compound & symmetry & method & remark & ΔE_mix vs. C2/c BaC2 and C2/c SrC2 [meV per atom] \\
\hline
BaSrC4 & P-1 & optB88-vdW & doubtful: it includes the strain energy of another functional's geometry & 0.504 \\